- Ru4GeSi3 [R3], +1.2% biaxial strain in the (11-20) plane: DFT (PBEsol) (remark: without LO-TO splitting) highest zone-center phonon 435 cm-1
- Mo1 S3 Se1 W1 [P3m1], -4.5% biaxial strain in the (0001) plane: PBE+D3(BJ) (remark: without LO-TO splitting) highest zone-center phonon 479 cm-1